Calculated properties

Within DFT-r2SCAN, BaZn2Si2O7 [Cmcm] is found to have a lattice thermal conductivity in its best direction at 300 K by the Boltzmann equation in r2SCAN of 3.39 W/(m K).